DFT results

PBEsol predicts that Ga1 Sb2 Se1 [C2/m, monoclinic] (input structure in space group P1̄) has a smallest separation between any gallium atom and another atom of 2.503 Å.